DFT results

crystal & system & theory & remark & overall diffusion barrier along the optimal minimum-energy path (MEP) through the glass, referenced to the lowest-energy site (3-cell median) [eV] & activation energy for diffusion with ZPE correction (peak of the most favourable route through the glass, measured from the lowest-energy site, median across 3 cells) [eV] \\
\hline
amorphous WO3 & one Ar atom & r²SCAN+rVV10 & not checked against measurements; a learned potential made the glass; its cells are open ones, with large voids; in some cells one of the path's saddles is unconfirmed, so the barrier may be too low, or counted from a lower form of the glass, or a lower path may be missing, or the top is approximate, as no saddle converged & 0.16 & 0.16 \\